Calculated properties

Ta2Nb2Ru (101) [I4/mmm], 9.4 Å slab by HISS => calculated bandgap 0.00 eV
Ni8ZnSi2 (010) [Immm], 9.3 Å slab by DFT-HSE06 => DOS within ~0.2 eV of EF 0.384 states/eV per atom
In8Ga [I4/mmm] by MACE-MPA-0 (machine-learned potential) (remark: doubtful: it relaxed to a cell whose proportions differ from the given one's by over 8%) => bulk modulus K 33 GPa
PtAu5Ag4 [P4/mmm], (110) surface, 8.1 Å film by DFT-r2SCAN => average nearest-neighbor distance ⟨dNN⟩ 2.831 Å, slab thickness between the outermost nuclei 6.218 Å, shortest interatomic distance 2.758 Å
LaNi2GeN (100) [Cmcm], 5.5 Å slab by DFT-r2SCAN => calculated bandgap 0.00 eV
TaS2 [R-3m], Ga substituting for Ta, 1 in 8 by r2SCAN+D3(BJ) => cell parameter a 3.404 Å, lattice constant c 35.58 Å, avg. dopant–NN distance (6 neighbors) 2.436 Å, relative variation of the volume per atom 1.178 %
MgHgS2 [Cm] by MACE-MPA-0 (machine-learned potential) (remark: without LO-TO splitting) => maximum zone-center phonon frequency (no LO-TO splitting) 313 cm⁻¹
Sc4Pd2Al [R-3m] by r2SCAN+rVV10 (remark: doubtful: it includes the strain energy of another functional's geometry) => ΔEf -0.62 eV atom⁻¹
MgYSn2 [I-42m], neutral Mg-on-Y antisite defect (12-fold site), 32-atom supercell, elemental reference states by DFT (LDA) (remark: doubtful: it includes the strain energy of another functional's geometry) => ΔEf 2.31 eV
V5W4Ru (101) [P4/mmm], 8.9 Å slab by DFT-r2SCAN => specific surface energy 3.60 J m⁻²
ZrTa2NbN4 [P4mm] by DFT-HSE06 => DOS within ~0.4 eV of EF 0.312 states/eV per atom
LiO3 (010) [Imm2], 9.9 Å slab by optB88-vdW => DOS within ~0.2 eV of EF 0.199 states/eV per atom
Cs4Au2AsBi [Amm2], neutral vacancy on the As sublattice, 32-atom supercell, elemental reference states by MACE-MPA-0+D3(BJ) (machine-learned potential) => ΔEf 1.81 eV
Zr2CoGe2 (010) [C2/m], 3.9 Å slab by DFT-r2SCAN => DOS within ~0.2 eV of EF 0.983 states/eV per atom
In2AlNAs2 [I-4m2] by DFT-PBEsol (remark: without LO-TO splitting) => maximum zone-center phonon frequency (no LO-TO splitting) 419 cm⁻¹
Cs2IrCl4IBr [I4mm] by MACE-MPA-0 (machine-learned potential) => transverse acoustic velocity vT in polycrystalline form 1.099 km s⁻¹, θD from elastic constants 110.0 K
Ti3Pd5 [P4/mmm], substitutional Cd impurity at the Pd site (next to 5 Pd and 5 Ti), 20% Cd doping by DFT (LDA) => DOS within ~0.4 eV of EF 0.960 states/eV per atom
Pt3Au (110) [Pmmm], 4.6 Å slab by DFT-r2SCAN => average nearest-neighbor distance ⟨dNN⟩ 2.706 Å, slab thickness between the outermost nuclei 2.649 Å, shortest interatomic distance 2.648 Å
Cu5Sb, (010)-oriented film, thickness t ≈ 8 Å by DFT (LDA) (remark: doubtful) => DOS within ~0.2 eV of EF 0.228 states/eV per atom
RuCoCu2Al4 [P4mm], substitutional Sn impurity at the Al site (next to 6 Al, 4 Co and 4 Cu), substituted fraction x = 1/16 by DFT-r2SCAN => cell parameter a 2.991 Å, lattice constant c 11.55 Å, avg. dopant–NN distance (14 neighbors) 2.770 Å, relative variation of the volume per atom 1.960 %
Mn4ZnGaC2 (11-20) [P-6m2], 4.3 Å slab by PET-OMat-S (machine-learned potential) => specific surface energy 1.97 J m⁻²
Ba2Pd6SiP [R-3m], neutral interstitial Ba, 30-atom supercell, elemental reference states by DFT-PBEsol => ΔEf 2.81 eV
MgYAu2 (110) [P4/mmm], 7.2 Å slab by HSE12s => E_vac − EF 3.44 eV
D019 Ni3In by AM05 => net spin moment 0.11 μB per atom